Simulation summary

Crystal; Symmetry; Case; Method; Remark; Principal ⁶¹Ni hyperfine value (smallest in size) [MHz]; Principal ⁶¹Ni hyperfine value (middle in size) [MHz]; Principal ⁶¹Ni hyperfine value (largest in size) [MHz]; Core-polarization part of the isotropic ⁶¹Ni hyperfine coupling [MHz]
C; Fd-3m; Ni on C's site, charge -2, spin 1, about C3v symmetry, nucleus: Ni with 4 C at 1.77 to 1.78 Å, part of the defect and with the most spin; HSE06 hybrid DFT; "transition-metal guests' couplings missed their lab check; much of the isotropic part may be the PAW potential's error; the orbital term is left out, and may be large"; -0.42; -0.42; 77.3; 44.5